Calculated properties

Task: estimate the HSEsol result for BaCa7Sn4Se16 in C2/m.
Answer: ΔHf -1.40 eV/atom

Q: What does DFT-r2SCAN give for Ir2 Ru1 Te6 in C2/m, #12?
A: The ΔHf is -0.35 eV/atom.

Q: What does B3LYP give for Ag16Al9B7S32 in I-4 (no spin)?
A: The ΔHf is -0.71 eV/atom.

Q: What does DFT-r2SCAN give for Mo3 Nb3 Ru1 V1 in Pmmm, #47 (spin-paired calculation)?
A: The ΔHf is -0.19 eV/atom.

Task: estimate the r2SCAN+rVV10 result for YCuTe2 in C2/m.
Answer: ΔHf -1.06 eV/atom

Task: estimate the DFT-r2SCAN result for Na3AgSe2 in Ibam.
Answer: ΔHf -0.96 eV/atom

Task: estimate the DFT-HSE06 result for Bi2Mg4O9 in P-3c1.
Answer: ΔHf -1.85 eV/atom

Task: estimate the r2SCAN+rVV10 result for Li4Sr3La5O12 in Pm.
Answer: ΔHf -3.05 eV/atom